Computed values

[HSE06] Hg3PI3 (Pm, no. 6): calculated smallest direct gap = 1.469 eV
[PBEsol] InGaAlAs3 (P3m1, no. 156) (remark: without LO-TO splitting): top optical phonon = 358 cm⁻¹
[WC] Sr2AuAs (Fm-3m, no. 225), with the lattice vectors of Ba2AuAs: calculated smallest direct gap = 0.502 eV
[PET-OMat-S (machine-learned potential)] HfSnGe2O8 (P2/m): volume = 11.2 Å³ per atom
[PBEsol] Ti3W3Au2 (R32, no. 155): energy of formation = -0.11 eV per atom
[r2SCAN] rhombohedral bismuth ferrite (R3c, no. 161), (10-10)-plane biaxial strain: -1% (remark: without LO-TO splitting): top optical phonon = 635 cm⁻¹ [observed: unstrained BiFeO3 (R3c): highest zone-centre phonon 598.84 cm⁻¹ (E mode, highest Raman-active mode)]
[r2SCAN] Be2PN3 (Cmc2_1, no. 36): lowest optical phonon at the zone centre (negative if imaginary) = 333.1 cm⁻¹, mean lattice thermal conductivity at 300 K = 108.2 W/(m K), mean lattice thermal conductivity at 300 K with a single isotope of each element = 108.4 W/(m K)
[PBEsol] NaSbW2O8 (I-4, no. 82) (remark: without LO-TO splitting): top optical phonon = 886 cm⁻¹